Simulation summary

HfGeS₄ (Pnma) by HSEsol, of the electrons alone, at long wavelengths → birefringence Δn 0.282, refractive index n 2.259
MgHf9Ga2Sb4 (I-42m), (001) surface by r2SCAN+rVV10 → surface formation energy 1.81 J m-2
AuBe₂ (Fd-3m), (211) slab by DFT (r2SCAN) → surface formation energy 1.64 J m-2
Mn₂ClF₃ (P4/m), temperature: 300 by Boltzmann equation in PET-OMat, on a structure that the potential relaxed and DFT didn't → κC/(κP + κC) at 300 K (phonon BTE, ML potential) 14.06 %, relative contribution of four-phonon processes to the scattering of heat-carrying modes at 300 K, from the Boltzmann transport equation with a machine-learned potential 10.3 %, phonon mean free path at 50% cumulative lattice thermal conductivity at 300 K (BTE, machine-learning potential) 14.1 nm, κ_lat (a axis, 300 K, MLIP-BTE) 1.44 W/m-K, κ_lat along the b axis at 300 K from the phonon Boltzmann equation with a machine-learned potential 1.44 W/m-K, lattice thermal conductivity along [001] at 300 K obtained by solving the BTE with MLIP force constants 5.10 W/m-K
half-Heusler MgAuSn (F-43m), wavelength: 633, thickness: 10 by PBEsol, for the best-conducting or the mean polarisation (remark: above a zero of ε1 at 1.95 eV that is too damped to count) → energy ħω_pl of the lowest plasma resonance (highest-conductivity or mean polarisation) 11.19 eV
Mn₆Sb₂S₉ (P-31m) by r2SCAN+rVV10 → magnetic moment per atom 0.00 μB/atom
Mg2CdTe3 (P42/mmc) by DFT (r2SCAN) → shear modulus 7 GPa, modulus of elasticity 21 GPa
Na₂SbAsSe₄ (C2) by r2SCAN+rVV10 → shear modulus 15 GPa, modulus of elasticity 37 GPa
RbGe₃As₃ (Pnma) by hybrid DFT (HSE06) → calculated band-gap energy 1.78 eV
L10 MnPd (P4/mmm), double counting: fixed, bands: r2scan, kelvin: 600, wavelength: 5000 by r2SCAN+DMFT at 600 K with a fixed double counting, paramagnetic, from the conductivity under 0.5 eV → effective plasma frequency ωp from the DMFT optical spectral weight below 0.5 eV 3.94 eV
CsGaOF2 (Pbcm) by hybrid DFT (HSE06) → magnetic moment per atom 0.00 μB/atom
PrNi₂Pd₂Al (Cmmm) by DFT (r2SCAN) → average volume per atom 16.2 A^3/atom
Sr2Mn2OSe2F2 (I4/mmm), (103) surface by DFT (r2SCAN) → surface formation energy 0.65 J m-2
Ba₃Pd₂Cu₂ (R-3m) by DFT (PBEsol) → smallest principal value of the phonon-limited resistivity tensor at 300 K 20.31 micro-ohm cm, maximum-to-minimum directional resistivity ratio 1.69, ρph(77 K) from Ziman's resistivity formula 5.06 micro-ohm cm, phonon-limited (1/ρ)(dρ/dT) at T = 300 K 0.343 % per K, τ_Drude(300 K) 20.3 fs, Drude plasma frequency ωp from PBEsol 3.20 eV
Li₂PdAs (F-43m) by DFT (r2SCAN) → average volume per atom 13.8 A^3/atom
TlCdAsSe₃ (Pmn2₁) by r2SCAN+rVV10 → shear modulus 9 GPa, modulus of elasticity 23 GPa
CaO2 (C2/c) by DFT (r2SCAN) → enthalpy of formation -2.16 eV atom⁻¹; vs lab value: CaO2 (I4/mmm): formation enthalpy = -661 kJ/mol (298 K)
Ta6Zn7 (R-3m) by DFT (r2SCAN) → mass density 12.92 g cm⁻³, energy relative to the most stable decomposition products -11 meV atom⁻¹, cohesion energy 4.58 eV atom⁻¹, density of states at the Fermi level 0.33 per eV per atom
Ti2ReC3 (P63/mmc), (10-14) surface by DFT (r2SCAN) → WF 3.47 eV
CdSnIrO₆ (P312) by DFT (r2SCAN) (remark: the magnetic order is undecided) → maximum local moment m_max 1.05 Bohr magnetons, saturation magnetization 0.00 T
Ti₂Pt₁₅Sn₃ (R-3m) by linear response in r2SCAN → electron-phonon mass enhancement parameter λ at the r2SCAN level 0.17
LaTiN₂ (Pmmn) by DFT (r2SCAN) → resistivity scaling figure of merit ρ0 × λ 17.3 10⁻¹⁶ Ω m², ρ × λ (best axis) 15.2 10⁻¹⁶ Ω m², resistivity × electron MFP, worst axis 21.2 10⁻¹⁶ Ω m², current spin polarisation (positive for majority spin) 0.00 %
ScAl₃N₃ (P3m1) by DFT (r2SCAN) → magnetic moment per atom 0.00 μB/atom
LiMnAlF₆ (P321), (10-11) slab by r2SCAN+U (remark: may be polar) → surface formation energy 0.75 J m-2
HfZrO (Cmmm) by r2SCANh → enthalpy of formation -1.87 eV atom⁻¹
CsVO3 (Pbcm) by DFT (r2SCAN) → magnetic moment per atom 0.00 μB/atom
Cu₃ZnGa₃ (R-3m) by DFT (r2SCAN) → bulk elastic modulus 106 GPa
SrIr₂O₇ (Imma) by hybrid DFT (HSE06) → calculated band-gap energy 0.00 eV
Ni₃PdSi₄ (P2₁/m) by DFT (r2SCAN) → mass density 6.48 g cm⁻³, energy relative to the most stable decomposition products 32 meV atom⁻¹, cohesion energy 5.05 eV atom⁻¹, density of states at the Fermi level 0.27 per eV per atom
BaTc2B2 (I4/mmm) by DFT (PBEsol) → mass density 6.44 g cm⁻³, energy relative to the most stable decomposition products 282 meV atom⁻¹, density of states at the Fermi level 0.43 per eV per atom
GaBi (P4/nmm) by r2SCAN+rVV10 → shear modulus 10 GPa, modulus of elasticity 27 GPa
BC₂As (I-42d) by DFT (r2SCAN) → magnetic moment per atom 0.00 μB/atom